Computed values

Crystal & Space group & System & Method & Remark & Result \\
\hline
excess nitrogen atom in a-Ta2N & - & in one cell, at the highest saddle of the easiest endless path, with nearby atoms Ta 1.98, Ta 2.01, Ta 2.01, Ta 2.02 Å away & r²SCAN & a learned potential made the glass; no mode is imaginary here, as the unstable one also moves the host & vibrational frequency ν_min of N (lowest of 3 modes, fixed host) 491 cm-1; middle of the three N normal-mode frequencies in a rigid host 540 cm-1; ν_max of the three N modes (host fixed) 700 cm-1 \\
Cu & #225 & silicon as a solute on the (100) face, unreconstructed vicinal (9 -1 1) surface, steps along [011], terrace width 11.4 Å, one Si per 7.6 Å of step length, Si adatom at a terrace site & GGA-PBEsol & - & z − z(unrelaxed terrace) 1.37 angstrom; minimum Si-Cu distance 2.29 angstrom \\
low-density a-InGaZnO4 (ρ = 5.24 g/cm³) & - & Zn atom (neighbours O at 1.86, 1.92 and 1.93 Å; nearest metal Zn at 3.06 Å), pristine, quenched model 1 & LAK ΔSCF on r2SCAN geometries & not checked against measurements; a learned potential made the glass & ΔE_B(Zn 2p) with respect to the pristine-film Zn average 0.62 eV \\
splitting of adsorbed SiBrCH3 into adsorbed SiCH3 and one bromine adatom on the silicon-terminated (210) face of TiSi (axis lengths b < c < a) & - & - & rev-vdW-DF2 & not checked against measurements & energy change of the surface reaction, each species adsorbed on its own 0.14 eV \\